Simulation summary

We ran DFT-PBEsol on silicon incorporated on the arsenic sublattice (SiAs) (site 4 of 4) in Ga5BAs6 [Pmm2] (on 1 of 12 sublattice sites) and found that its energy of substitution is 1.28 eV.

We ran SevenNet-l3i5 (machine-learned potential) on K substituting for Ba in BaH2 [Fm-3m] (1 in 16) and found that its energy of substitution is 1.72 eV.

We ran DFT-PBE on Se substituting for P (site 1 of 3) in a sheet of GeP (1 in 18) (remark: doubtful: it includes the strain energy of another functional's geometry) and found that its energy of substitution is 0.55 eV.

When phosphorus incorporated on the sulfur sublattice (PS) in lautite (CuAsS) (on 1 of 8 sublattice sites) is calculated with DFT (r2SCAN), the energy of substitution is 0.75 eV.

When mercury incorporated on the aluminum sublattice (HgAl) in AlIn2ScN4 [P-42m] (on 1 of 4 sublattice sites) is calculated with DFT-PBE, the energy of substitution is 5.92 eV.

When palladium incorporated on the nickel sublattice (PdNi) in C15 Ni2Hf (on 1 of 16 sublattice sites) is calculated with DFT-PBE, the energy of substitution is -0.01 eV.

When Y substituting for Lu in LuCoMnSi2 [I-4m2] (1 in 5) is calculated with DFT (r2SCAN) (remark: doubtful: it includes the strain energy of another functional's geometry), the energy of substitution is -0.09 eV.

When a gallium substitutional (GaGe) (site 2 of 2) in R8 Ge (on 1 of 32 sublattice sites) is calculated with rev-vdW-DF2 (remark: doubtful: it includes the strain energy of another functional's geometry), the energy of substitution is 0.07 eV.

We ran DFT (LDA) on selenium incorporated on the chlorine sublattice (SeCl) in Ca3AsCl3 [Pm-3m] (on 1 of 12 sublattice sites) and found that its energy of substitution is 2.63 eV.

When Cu substituting for Ni in CaMgNi4 [F-43m] (1 in 16) is calculated with DFT-PBEsol, the energy of substitution is 0.08 eV.

We ran DFT (LDA) on selenium incorporated on the phosphorus sublattice (SeP) in Ga4AsPSb2 [Pm] (on 1 of 4 sublattice sites) (remark: doubtful: it includes the strain energy of another functional's geometry) and found that its energy of substitution is 0.26 eV.

When rhenium incorporated on the molybdenum sublattice (ReMo) in MoWS3Se [P3m1] (on 1 of 4 sublattice sites) is calculated with r2SCAN+D3(BJ), the energy of substitution is 1.96 eV.

We ran DFT-PBEsol on chromium incorporated on the tungsten sublattice (CrW) (site 2 of 2) in ordered W0.75Mo0.25Se2 [P-6m2] (on 1 of 9 sublattice sites) (remark: doubtful: it includes the strain energy of another functional's geometry) and found that its energy of substitution is 0.32 eV.

We ran DFT-PBE on antimony incorporated on the silicon sublattice (SbSi) in thortveitite (Sc2Si2O7) (on 1 of 6 sublattice sites) (remark: doubtful) and found that its energy of substitution is 6.72 eV.

We ran PET-OMat-S (machine-learned potential) on sulfur incorporated on the arsenic sublattice (SAs) in B2NAs [P-4m2] (on 1 of 8 sublattice sites) and found that its energy of substitution is -0.59 eV.

We ran DFT-PBEsol on an arsenic substitutional (AsSe) (site 2 of 2) in Se [C2] (+2% (11-20) epitaxial strain, dopant fraction 1/24) and found that its energy of substitution is 0.29 eV.